formula & system & method & remark & result \\
\hline
CH$_2$CHCH adsorbate on Al/Cu-terminated θ-phase CuAl$_2$(101) & - & rev-vdW-DF2 & - & shortest C–Al bond length between adsorbate and surface 1.97 Å; shortest C–Cu bond length between adsorbate and surface 2.16 Å; length of the C–H bond in the adsorbed state 1.10 Å; longest C-C bond length in the adsorbate 1.47 Å \\
hexafluoro-1,3-butadiene adsorbed on clean Al(111) & intact molecule, surface coverage 0.91 nm^-2 & vdW-DF2 & at best metastable, as a reacted form is lower in r2SCAN+rVV10 & shortest bond from adsorbate C to surface Al 2.08 Å \\
cyclo[CH$_2$CH$_2$CHCHCH$_2$CHCHCH] on Al/Cu-terminated (001)-oriented η2-CuAl (axes chosen so that b < c < a) & - & rev-vdW-DF2 & - & shortest C–Al bond length between adsorbate and surface 2.05 Å; longest C-C bond length in the adsorbate 1.56 Å \\
CH$_3$ on CH$_3$-covered Al/Sc-terminated Al$_3$Sc(111) (8.6 CH$_3$ per nm² precoverage) & A = 1.16 nm² & rev-vdW-DF2 & - & shortest C–Al bond length between adsorbate and surface 2.11 Å; shortest C–Sc bond length between adsorbate and surface 2.68 Å; longest intra-adsorbate C-H bond length 1.10 Å \\